Calculated properties

At the ωB97M-V//ωB97X-D3(BJ) level, the gas-phase ion-pair formation e⁻ + V(O)Me2 → V(O)Me⁺ + CH3⁻ + e⁻ (remark: not checked against measurements) shows a thermochemical threshold energy at 0 K of 10.19 eV. According to ωB97M-V//ωB97X-D3(BJ), the gas-phase ion-pair formation e⁻ + Et2S2 → CH3CH2SSCH2⁺ (rearranged) + CH3⁻ + e⁻ (parent molecule: diethyl disulfide) (remark: not checked against measurements) has a thermochemical threshold energy at 0 K of 10.17 eV. According to r2SCAN-D4//ωB97X-D3(BJ), the gas-phase dissociative electron attachment e⁻ + PH2(OtBu) → PH2⁻ + OtBu (remark: not checked against measurements) has a thermochemical threshold energy at 0 K of 1.94 eV. According to CCSD(T)//ωB97X-D3(BJ), the dissociative attachment process e + SeO2F → O + SeOF⁻ in the gas phase (remark: not checked against measurements) has a thermochemical threshold energy at 0 K of 0.71 eV. According to PBE0-D3(BJ)//ωB97X-D3(BJ), the gas-phase dissociative electron attachment e⁻ + AlCl(NEtMe) → AlCl + NEtMe⁻ (remark: not checked against measurements) has a thermochemical threshold energy at 0 K of 1.41 eV. According to PBE0-D3(BJ)//ωB97X-D3(BJ), the gas-phase ion-pair dissociation e⁻ + ZrCl4 → ZrCl3⁺ + Cl⁻ + e⁻ (remark: not checked against measurements) has a thermochemical threshold energy at 0 K of 9.16 eV. According to PBE0-D3(BJ)//ωB97X-D3(BJ), the gas-phase reaction e + TiF(OH)3 → Ti(OH)3 + F⁺ + 2e (remark: not checked against measurements) has a thermochemical threshold energy at 0 K of 23.11 eV. At the ωB97M-V//ωB97X-D3(BJ) level, the gas-phase dissociative electron attachment e⁻ + BH(NEt2) → B(NEt2) + H⁻ (remark: not checked against measurements) shows a thermochemical threshold energy at 0 K of 2.08 eV. According to CCSD(T)//ωB97X-D3(BJ), the gas-phase ion-pair dissociation e⁻ + WF4Cl → WF4⁺ + Cl⁻ + e⁻ (remark: not checked against measurements) has a thermochemical threshold energy at 0 K of 8.70 eV. At the ωB97M-V//ωB97X-D3(BJ) level, the gas-phase dissociative ionization e⁻ + MoF5(NHMe) → MoF4(NHMe) + F⁺ + 2 e⁻ (remark: not checked against measurements) shows a thermochemical threshold energy at 0 K of 20.54 eV. According to B2GP-PLYP-D3(BJ)//ωB97X-D3(BJ), dissociative electron capture by gaseous MoOF4 to give MoF4 + O⁻ (remark: not checked against measurements) has a thermochemical threshold energy at 0 K of 4.75 eV. At the CCSD(T)//ωB97X-D3(BJ) level, the gas-phase ion-pair formation e⁻ + MoO2(OMe) → MoO(OMe)⁺ + O⁻ + e⁻ (remark: not checked against measurements; some of this molecule's thresholds have a large triples correction) shows a thermochemical threshold energy at 0 K of 12.73 eV. At the PBE0-D3(BJ)//ωB97X-D3(BJ) level, the gas-phase dissociative ionization e⁻ + TiCp(NH2)3 → TiCp(NH2)2 + NH2⁺ + 2 e⁻ (remark: not checked against measurements) shows a thermochemical threshold energy at 0 K of 14.14 eV. According to r2SCAN-D4//ωB97X-D3(BJ), the gas-phase dissociative electron attachment e⁻ + SnCl3(NMe2) → SnCl2(NMe2)⁻ + Cl (remark: not checked against measurements) has a thermochemical threshold energy at 0 K of 0.20 eV. At the ωB97M-V//ωB97X-D3(BJ) level, the gas-phase dissociative electron attachment e⁻ + Ta(SiMe3)Cl4 → Ta(SiMe3)Cl3 + Cl⁻ (remark: not checked against measurements) shows a thermochemical threshold energy at 0 K of 0.27 eV. At the r2SCAN-D4//ωB97X-D3(BJ) level, the gas-phase ion-pair formation e⁻ + YCl3(CO) → YCl3⁻ + CO⁺ + e⁻ (remark: not checked against measurements) shows a thermochemical threshold energy at 0 K of 12.88 eV. According to r2SCAN-D4//ωB97X-D3(BJ), the gas-phase ion-pair dissociation e⁻ + TaF4(OH) → TaF3(OH)⁺ + F⁻ + e⁻ (remark: not checked against measurements) has a thermochemical threshold energy at 0 K of 9.75 eV. According to B2GP-PLYP-D3(BJ)//ωB97X-D3(BJ), the gas-phase dissociative ionization e⁻ + AsH2Me → AsH2⁺ + CH3 + 2 e⁻ (remark: not checked against measurements) has a thermochemical threshold energy at 0 K of 11.93 eV. According to PBE0-D3(BJ)//ωB97X-D3(BJ), the gas-phase dissociative electron attachment e⁻ + RhH(chd) → Rh(chd)⁻ + H (chd: 1,3-cyclohexadiene) (remark: not checked against measurements) has a thermochemical threshold energy at 0 K of 2.45 eV. At the PBE0-D3(BJ)//ωB97X-D3(BJ) level, the gas-phase dissociative electron attachment e⁻ + SiCl3(OMe) → SiCl3 + OCH3⁻ (remark: not checked against measurements) shows a thermochemical threshold energy at 0 K of 3.33 eV. At the PBE0-D3(BJ)//ωB97X-D3(BJ) level, the dissociative attachment process e + ReOF2 → F + ReOF⁻ in the gas phase (remark: not checked against measurements) shows a thermochemical threshold energy at 0 K of 3.25 eV. At the r2SCAN-D4//ωB97X-D3(BJ) level, the gas-phase dissociative ionization e⁻ + GeMe3(NEtMe) → GeMe3 + NEtMe⁺ (rearranged) + 2 e⁻ (remark: not checked against measurements) shows a thermochemical threshold energy at 0 K of 8.26 eV. According to r2SCAN-D4//ωB97X-D3(BJ), the gas-phase dissociative ionization e⁻ + AlMe2(CH2SiMe3) → AlMe2 + CH2SiMe3⁺ (rearranged) + 2 e⁻ (remark: not checked against measurements) has a thermochemical threshold energy at 0 K of 9.90 eV. According to B2GP-PLYP-D3(BJ)//ωB97X-D3(BJ), the gas-phase dissociative ionization e⁻ + YCl3(NCMe) → YCl3⁺ + MeCN + 2 e⁻ (NCMe: acetonitrile) (remark: not checked against measurements) has a thermochemical threshold energy at 0 K of 12.02 eV.